Computed values

Mg₈Sc₂Fe in P4/mmm, No. 123 | DFT-PBE | magnetization M: 0.1 μB/atom